Computed values

Mn2Fe2Pt2CoNi in Pc (2 + 2 superlattice) was studied in DFT-LDA, where its spin polarization P close to the Fermi level equals -2.56 % and its maximum spin magnetic moment on a single atom equals 2.694 μ_B.